Computed values

compound & symmetry & system & method & result \\
\hline
Si$_2$GeO$_6$ & C222 & +1% biaxial strain in the (001) plane & PBE & longest Si–neighbour distance in the first coordination sphere 1.629 Å; perpendicular strain ε$_⊥$ along the (001) normal -1.249 % \\
Hf3Ni2Si3 & Cmcm & +1% biaxial strain in the (001) plane & LDA & longest Si–neighbour distance in the first coordination sphere 2.804 Å \\
PtNiSi$_2$ & Pmn2$_1$ & at 3 GPa & PBEsol & longest Si–neighbour distance in the first coordination sphere 2.714 Å; dilatation ΔV/V -1.544 % \\
GeSi2N4 & Pm & -1% uniaxial strain along [001] & PBE & longest Si–neighbour distance in the first coordination sphere 1.786 Å; mean transverse strain ε$_{trans}$ 0.295 % \\
Ge$_3$Si$_3$N$_8$ & C2 & +3% biaxial strain in the (001) plane & PBEsol & longest Si–neighbour distance in the first coordination sphere 1.800 Å; perpendicular strain ε$_⊥$ along the (001) normal -1.755 % \\
ZrTaSiGe & Pmm2 & at 8 GPa & PBE & longest Si–neighbour distance in the first coordination sphere 3.110 Å; dilatation ΔV/V -5.399 % \\
open-framework Si (Si24) & - & -0.75% biaxial strain in the (001) plane & PBE & longest Si–neighbour distance in the first coordination sphere 2.391 Å; perpendicular strain ε$_⊥$ along the (001) normal 0.421 % \\
HfTi3Si8 & Amm2 & -3% biaxial strain in the (100) plane & PBEsol & longest Si–neighbour distance in the first coordination sphere 3.072 Å; perpendicular strain ε$_⊥$ along the (100) normal 1.841 % \\